First-principles data

Compound, Space group, System, Functional, ΔEf [eV/atom], measured
BaY2NiO5, Immm, -, r²SCAN, -3.06, -
B1 titanium(II) oxide, -, without spin polarization, r²SCAN, -2.49, "TiO (cubic, Fm-3m): formation enthalpy = -519.7 kJ/mol (298 K)"
Hf2S3, C2/m, -, LDA, -1.70, -
Na3La2(BO3)3, Amm2, -, r²SCAN, -2.87, -
inverse trirutile Cr2WO6, P42/mnm, -, HSE06, -2.25, -
Mg3ZnO4, Pm-3m, -, HSE06, -2.46, -
BaPt2O6, P-31m, -, r²SCAN, -1.15, -
TiTe, P63/mmc, -, r²SCAN+rVV10, -0.78, -
Rb3Hg2Cl2F5, I4/mmm, -, r²SCAN, -2.10, -
BaSrZrNbO6, P4mm, -, PBEsol, -3.13, -
Mg7Zn16SnS24, Pm, -, r²SCANh, -1.16, -
α-silver vanadium trioxide, -, -, r²SCAN, -1.85, -
MnFeAl, P63/mmc, -, r²SCAN, -0.17, -
Al4SiC4, Pnma, -, HSE06, -0.17, -
La4CoIn, F-43m, -, LDA, -0.27, -
ZrTaN2, P4/mmm, -, r²SCAN, -1.44, -